AlN (amorphous), reaction Al-N + H2S → Al-SH + H-N of one molecule with one Al-N bond, at one 1.81 Å bond picked for a low transition state and for a low product, with the attacked Al bonded to 4 N, and the leaving N to 4 Al at angles of 86°, 109° and 126° to the bond, with the molecule beside it, before it reacts; r2SCAN+rVV10 (remark: a learned potential made the glass; other bonds change too); Al···N separation of the attacked centre and the leaving atom: 1.83 angstrom; r(Al_attacked–S_molecule): 2.42 angstrom; distance between the S of the molecule and the transferred H: 1.37 angstrom; r(leaving N···transferred H): 3.02 angstrom